With r2SCAN+U, we obtain for MgNi4O8 (R-3m) a r2SCAN+U BTE phonon MFP at 50% thermal conductivity accumulation at 300 K of 76.6 nm, a four-phonon contribution to the total scattering rate of heat-carrying phonons at 300 K (BTE, r2SCAN+U) of 2.8 % and a relative increase in r²SCAN+U κph at T = 300 K with isotope scattering switched off of 4.0 %.
Calculations on TiFeSr₃O₇ (I4mm, tetragonal) with r2SCAN+U yield an E_f of -2.90 eV per atom.
Calculations on CoHf₂ (I4/mcm, tetragonal) with DFT-r2SCAN yield a mean atomic volume of 17.9 A^3/atom.
With r2SCAN, for the best-conducting or the mean polarisation, we obtain for AlMn₅ (Cmmm, orthorhombic) a lowest plasmon excitation energy (polarization-averaged or polarized along the best-conducting direction) of 16.38 eV.
Calculations on tolovkite (IrSbS) (P2₁3, cubic) with DFT-HSE06 yield a calculated band gap of 2.21 eV.
With DFT-HSE06, we obtain for SnCdSrSe₄ (Ama2, orthorhombic) a HSE06 hole DOS mass of 1.18 m_e, a p-type Fermi surface complexity factor calculated with the HSE06 hybrid functional of 1.4, a HSE06 hole effective mass along the lightest direction of 0.64 m_e, a largest principal hole effective mass (HSE06) of 1.30 m_e, a minimum vertical separation between the two highest valence bands near the VBM (HSE06) of 0.07 eV and an assured hole Fermi surface complexity factor (HSE06) of 1.2.
With DFT-HSE06, we obtain for Zn2PI (I-42d) a calculated band gap of 2.74 eV.
With G0W0 from r2SCAN, with spin-orbit coupling where it matters, at 300 K, we obtain for BaTe3 (P-421m) a m*_DOS (holes, G0W0) of 4.18 m_e.
Calculations on Ti₃Y₂O₉ (301) (Pnma, orthorhombic) with DFT-r2SCAN yield a surface energy of 1.30 J m-2.
With r2SCAN+U, we obtain for Al₂Fe₂Sb₂O₉ (Pbam, orthorhombic) a calculated smallest valence-to-conduction band separation at the same k-point of 2.03 eV.
Calculations on InAlTe3 (Cc) with DFT-r2SCAN yield a κ_lat along the a axis at 300 K from the phonon Boltzmann equation in r2SCAN of 2.60 W/m·K, a lattice thermal conductivity along the b axis at 300 K (BTE, r2SCAN) of 1.91 W/m·K, a c-axis phonon thermal conductivity κph at T = 300 K (Boltzmann transport equation, r²SCAN meta-GGA) of 3.01 W/m·K, a phonon mean free path at 50% cumulative lattice thermal conductivity at 300 K (BTE, r2SCAN) of 74.4 nm, a κL (avg., isotopically pure, 300 K, r2SCAN-BTE) of 2.48 W/m·K and a τ_4ph⁻¹/τ_tot⁻¹ for heat-carrying modes (r2SCAN-BTE, T = 300 K) of 11.6 %.
With anisotropic Eliashberg theory in PBEsol, we obtain for Sc3Mg2Pd3 (P63/mcm) a superconducting critical temperature Tc (anisotropic Migdal–Eliashberg) of 1.6 K.
Calculations on AlY₃O₆ (Cmc2₁, orthorhombic) with DFT-r2SCAN yield a calculated smallest valence-to-conduction band separation at the same k-point of 5.24 eV.
Calculations on Ga₄CuCa (Cmcm, orthorhombic) with revTPSS yield a calculated band gap of 0.00 eV.
With DFT-HSE06, we obtain for BiSbTe₂S (R3m, rhombohedral) a calculated band gap of 0.83 eV.
Calculations on IrFe (P6̄m2, hexagonal) with DFT-r2SCAN yield a theoretical density of 15.56 g/cc, a signed distance to the hull of all other phases (positive above) of 108 meV atom⁻¹, a cohesive energy Ec of 5.99 eV per atom and a density of states at the Fermi level of 0.68 per eV per atom.
With DFT-r2SCAN, we obtain for GaRuMoZr₃ (P3m1, trigonal) a mean atomic volume of 18.2 A^3/atom.
Calculations on TaLiO₂ (P6₃/mmc, hexagonal) with r2SCAN+rVV10 yield a modulus of elasticity in shear of 124 GPa and an elastic modulus of 303 GPa.
Calculations on In₂Cd₃S₆ (112̄0) (R3, rhombohedral) with r2SCAN+rVV10 yield a surface energy of 0.54 J m-2.
Calculations on Be₂HgSe₃ (Cc, monoclinic) with phonons at Γ and the response to a field (r2SCAN) yield an ε_static as supplied to AMSET of 11.7 and an effective polar phonon energy of 22 meV.
With DFT-HSE06, we obtain for CdMg₃O₄ (Pmn2₁, orthorhombic) a lattice thermal conductivity along the most conductive direction at 300 K from the Boltzmann transport equation with HSE06 of 25.71 W/m·K and an increase in lattice thermal conductivity on isotopic purification at 300 K (HSE06) of 4.0 %.
With DFT-PBEsol, we obtain for fluorite-type CoSi2 (Fm-3m) (wavelength: 555, thickness: 200) a colour coordinate b* of -15, a C* value in CIELAB colour space of 15, a flat-surface absorptance averaged over the solar spectrum of 43 %, a light transmittance τv of a layer of thickness 200 nm under daylight illumination of 0.00 %, a hyperbolic bandwidth of 0.00 eV and an absolute reflectance anisotropy between polarizations at 555 nm of 0 points.
Calculations on Zn₃LuP₃ (P6₃/mmc, hexagonal) with DFT-r2SCAN yield an E_f of -0.71 eV per atom.
With phonons at Γ and the response to a field (r2SCAN+rVV10), we obtain for sphalerite-type cadmium(II) telluride an ε_static as supplied to AMSET of 10.5 and an effective polar phonon energy of 21 meV.